YHf3Pd12 (No. 123) by DFT-r2SCAN -> reflectance at a wavelength of 450 nm 63 %, reflectance at a wavelength of 550 nm 61 %, reflectance at a wavelength of 633 nm 56 %, reflectance at a wavelength of 650 nm 55 %
Mg6Cu2Ag (No. 71) by DFT-r2SCAN -> reflectance at a wavelength of 450 nm 82 %, reflectance at a wavelength of 550 nm 84 %, reflectance at a wavelength of 633 nm 84 %, reflectance at a wavelength of 650 nm 85 %